Pd6CoSi (P4/mmm) | LDA | formation energy -0.17 eV atom⁻¹
SnHgCO (R3m), +1.8% shear strain between [1-100] and [0001] | r²SCAN | lowest Γ-point phonon frequency excluding acoustic modes (imaginary reported as negative) 32.71 cm-1
NbHf2TiSi4 (Pmmm), +1.6% biaxial strain in the (100) plane, other dimensions held | GGA-PBEsol | mean nearest-neighbour distance 2.640 Å | shortest Si–X distance (X in the first shell) 2.599 Å | distance from Si to its farthest first-shell neighbor 3.062 Å
W2Mo2S3Se5 (P3m1) | GFN1-xTB (tight binding) | average volume per atom 18.4 Å³/atom